Simulation summary

the Si(OCH₃)₂(CH₂CH₂CH₃)(OSiH₂OSiH₂OH)···CH₃OH product complex formed from Si(OCH₃)₃(CH₂CH₂CH₃) and HOSiH₂OSiH₂OH in the gas phase (singlet; path: proton relay through the neighboring OH; second reactant: a molecular model of a pair of neighbouring silanols; surface modeled: silica) was studied in r2SCAN-D4//ωB97X-D3(BJ) (remark: not checked against measurements), where its enthalpy relative to the separated reactants at 298 K equals -82.0 kJ/mol.

Within r2SCAN-D4//ωB97X-D3(BJ), the gas-phase dissociative ionization e⁻ + AsH(NMe2) → As(NMe2)⁺ + H + 2 e⁻ (remark: not checked against measurements) is found to have a thermochemical threshold Eth(0 K) of 9.77 eV.